Calculated properties

amorphous InGaZnO4 of low density (5.53 g/cm³), O atom (neighbours In at 2.07 Å (which has 6 O), In at 2.10 Å (5 O), In at 2.12 Å (5 O); 2.43 Å from the defect) at an O vacancy (charge +2; the missing O was bonded to 2 In, 1 Ga and 1 Zn; nearest metals Zn at 2.2 Å, In at 2.5 Å, In at 2.6 Å, Ga at 3.0 Å and Ga at 3.3 Å) / LAK with a full core hole on r2SCAN geometries (remark: such values missed their lab check; a learned potential made the glass; includes a lasting rearrangement of the glass) / shift in the O K-edge absorption threshold with respect to the same atom without the defect: -0.68 eV / centre-of-gravity shift of the O K-edge absorption spectrum with respect to the same atom in the defect-free cell: -0.30 eV